We ran PBEsol ΔSCF on r2SCAN+rVV10 geometries on a surface Ru atom (bonded to 9 Ru, and to N of the adsorbate; 1.1 Å below the adsorbate-free surface's top heavy atom) beside reacted SiH3(NEt2) (split into C4H11NSi (on O and Ru) and 2 × H (on Ru)) on (0001) face of ruthenium with 25% of its hcp hollows filled by oxygen in a 2×2 superstructure (θ = 0.99 nm⁻²) (remark: its lab check passed, but had no case like this; other products may be lower) and found that its BE(Ru 3d5/2) relative to the Fermi edge with single-line experimental calibration is 279.95 eV and its Ru 3d5/2 core-level shift with respect to the substrate line is -0.04 eV.